First-principles data

[DD-r2SCANH] C24H12B2N4S4 (P-1, No. 2), under an applied pressure of 1.5 GPa (remark: doubtful: the k-mesh, or the interpolation on it, may be too coarse): calculated Eg (direct) = 1.339 eV
[rev-vdW-DF2] MgCd2Sn3O6 (P4mm): calculated Eg (direct) = 0.804 eV